formula, symmetry, case, functional, remark, result
NiGe, Pm-3m, -, LDA, -, "near-Fermi-level density of states (DOS, window half-width ≈ 0.2 eV) 0.461 states/eV per atom; avg. Fermi velocity vF 6.862 10⁵ m/s"
Ge2C3, R3m, -, r²SCAN, -, "near-Fermi-level density of states (DOS, window half-width ≈ 0.2 eV) 0.146 states/eV per atom"
ZrWS3Se, P3m1, (0001)-plane biaxial strain: -1.2%, r²SCAN+D3(BJ), doubtful, "near-Fermi-level density of states (DOS, window half-width ≈ 0.2 eV) 0.195 states/eV per atom"
ordered Co2Ge0.5Si0.5, P-6m2, -, optB86b-vdW, -, "near-Fermi-level density of states (DOS, window half-width ≈ 0.2 eV) 1.018 states/eV per atom"
Sc6GaC2Bi, P4/mmm, +3% uniaxial deformation along [001], PBEsol, -, "near-Fermi-level density of states (DOS, window half-width ≈ 0.2 eV) 0.523 states/eV per atom; strain energy Es 10.25 meV per atom; uniaxial stress σ (positive in tension) 5.974 GPa"
strontium niobium tin oxide (Sr2NbSnO6), P4/mmm, -, r²SCAN, -, "near-Fermi-level density of states (DOS, window half-width ≈ 0.2 eV) 0.338 states/eV per atom"
intermetallic PdAu, R-3m, -1.2% uniaxial deformation along [1-100], r²SCAN, "doubtful: the average over energy may be far from the value at the Fermi level itself, and can even change the other way", "near-Fermi-level density of states (DOS, window half-width ≈ 0.2 eV) 0.590 states/eV per atom"
tin titanium bismuth oxide (Sn2TiBiO6), Fm-3m, -, LDA, -, "near-Fermi-level density of states (DOS, window half-width ≈ 0.2 eV) 0.199 states/eV per atom"